Calculated properties

Compound & Space group & Case & Theory & Remark & Result & observed \\
\hline
HfVN2 & P-6m2, #187 & - & DFT (PBEsol) & - & theoretical density 10.83 g/cc; mean nearest-neighbor separation 2.121 Å; cell parameter a 2.933 Å; length of lattice vector c 5.295 Å; average V-site bond length (6 nearest neighbors) 2.092 Å & - \\
HfVAlC & P3m1, #156 & P3m1 site ordering, fraction of unlike pairs = 50% & DFT (PBE) & - & theoretical density 7.767 g/cc; mean nearest-neighbor separation 2.303 Å; cell parameter a 3.090 Å; length of lattice vector c 27.75 Å & - \\
CsRbIn2BrCl5 & Imm2, #44 & - & DFT (PBEsol) & - & theoretical density 3.542 g/cc; mean nearest-neighbor separation 2.800 Å; cell parameter a 7.610 Å; b 7.768 Å; length of lattice vector c 11.18 Å; average In-site bond length (6 nearest neighbors) 2.747 Å & - \\
ordered Hg0.5Cd0.5Te & P6_3mc, #186 & - & DFT (PBE) & - & theoretical density 6.443 g/cc; mean nearest-neighbor separation 2.872 Å; cell parameter a 4.695 Å; length of lattice vector c 15.34 Å; average Cd-site bond length (4 nearest neighbors) 2.870 Å & - \\
LaScAl2O6 & Imm2, #44 & - & DFT (PBEsol) & - & theoretical density 5.429 g/cc; mean nearest-neighbor separation 1.958 Å; cell parameter a 5.291 Å; b 7.399 Å; length of lattice vector c 5.216 Å; average Sc-site bond length (5 nearest neighbors) 2.161 Å & - \\
BP & Fmm2 & - & rev-vdW-DF2 & - & theoretical density 2.117 g/cc; mean nearest-neighbor separation 1.852 Å; cell parameter a 3.214 Å; b 7.347 Å; length of lattice vector c 5.552 Å; average P-site bond length (3 nearest neighbors) 1.853 Å & BP (cubic, F-43m): density 2.97 g/cm³ (theoretical density) \\
Zr2HfCN2 & I4/mmm, #139 & - & DFT (PBEsol) & - & theoretical density 9.281 g/cc; mean nearest-neighbor separation 2.275 Å; cell parameter a 3.229 Å; length of lattice vector c 13.76 Å; average Zr-site bond length (6 nearest neighbors) 2.288 Å & - \\
CoTiF6 & Fm-3m, #225 & (001) biaxial strain, ε = -4.5% & DFT (r2SCAN) & not the ground state & theoretical density 3.395 g/cc; mean nearest-neighbor separation 1.840 Å; shortest Ti–neighbor distance in the first coordination shell 1.822 Å; longest Ti bond length in the first coordination shell 1.870 Å & - \\